a-InGaZnO4 with OH coverage of 6.9 nm⁻², surface Ga atom (bonded to 5 O; 4.4 Å below the adsorbate-free surface's top heavy atom) beside intact adsorbed Pt(MeCp)Me3, coverage 0.86 per nm²; HSE06 ΔSCF on r2SCAN+rVV10 geometries (remark: its lab check passed, but had no case like this; one small patch, and a learned potential made the glass; the surface is metastable, as it has a lower form; partly dissociated, with a bond stretched by over 18%; its calibration, in a metal, may not carry over; a bond of the surface opens); BE(Ga 2p3/2) relative to E_vac of the surface prior to adsorption (single-line experimental calibration) 1122.19 eV
bare (010) β-Ga2O3, surface Ga atom (bonded to 4 O; 0.7 Å below the adsorbate-free surface's top heavy atom) beside reacted H2S (split into SH (on Ga) and H (on O)), coverage 0.73 per nm²; PBEsol ΔSCF on r2SCAN+rVV10 geometries (remark: its lab check passed, but had no case like this; the surface is metastable, as it has a lower form; its calibration, in a metal, may not carry over; other products may be lower); BE(Ga 2p3/2) relative to E_vac of the surface prior to adsorption (single-line experimental calibration) 1123.84 eV
clean (110) surface of GaAs, surface Ga atom (bonded to 3 As, and to O of the adsorbate; 0.5 Å below the adsorbate-free surface's top heavy atom) beside intact adsorbed HCOOH, coverage 0.74 per nm²; HSE06 ΔSCF on r2SCAN+rVV10 geometries (remark: its lab check passed, but had no case like this; its calibration, in a metal, may not carry over); BE(Ga 2p3/2) relative to E_vac of the surface prior to adsorption (single-line experimental calibration) 1122.06 eV
clean (10-10) surface of GaN, surface Ga atom (bonded to 3 N, and to O of the adsorbate; 0.1 Å below the adsorbate-free surface's top heavy atom) beside adsorbed atomic O, coverage 1.01 per nm²; HSE06 ΔSCF on r2SCAN+rVV10 geometries (remark: its lab check passed, but had no case like this; its calibration, in a metal, may not carry over); BE(Ga 2p3/2) relative to E_vac of the surface prior to adsorption (single-line experimental calibration) 1122.06 eV
clean (110) surface of In0.5Ga0.5As, surface Ga atom (bonded to 3 As, and to P of the adsorbate; 0.6 Å below the adsorbate-free surface's top heavy atom) beside intact adsorbed PH3, coverage 0.69 per nm²; HSE06 ΔSCF on r2SCAN+rVV10 geometries (remark: its lab check passed, but had no case like this; the alloy is an ordered stand-in; its calibration, in a metal, may not carry over); BE(Ga 2p3/2) relative to E_vac of the surface prior to adsorption (single-line experimental calibration) 1121.88 eV